r2SCAN meta-GGA predicts that cleavage through a sheet of Be on Cu sites in the (111) plane of Cu [Fm-3m] (4.52 Be per nm² or 1 per 4 primitive cells of the plane, neutral cell, cut between atomic planes 2.06 Å apart) has a rigid decohesion energy at an opening of 0.25 Å of 0.293 J/m2, a rigid decohesion energy at an opening of 0.45 Å of 0.729 J/m2, a rigid decohesion energy at an opening of 0.49 Å of 0.822 J/m2, a rigid decohesion energy at an opening of 0.65 Å of 1.187 J/m2, a rigid decohesion energy at an opening of 0.9 Å of 1.696 J/m2 and a rigid decohesion energy at an opening of 1.4 Å of 2.419 J/m2.